Nb2Ir2InBi (I-42d, #122) by DFT (r2SCAN) -> bulk modulus 172 GPa
W2Ir3Ga (P4/mmm, #123) by DFT (r2SCAN) -> bulk modulus 312 GPa
C10H8CoN14 (C2/c) by r2SCAN+rVV10 -> bulk modulus 24 GPa
Pd9Ga2Bi (P4/mmm) by DFT (r2SCAN) -> bulk modulus 164 GPa
W2NiRu (P4/mmm) by DFT (r2SCAN) -> bulk modulus 305 GPa
CoRh2Ir (I4/mmm, #139) by DFT (r2SCAN) -> bulk modulus 271 GPa
La5In3O (I4/mcm, #140) by DFT (r2SCAN) -> bulk modulus 46 GPa
Ta2NbS6 (C2/m, #12) by r2SCAN+rVV10 -> bulk modulus 46 GPa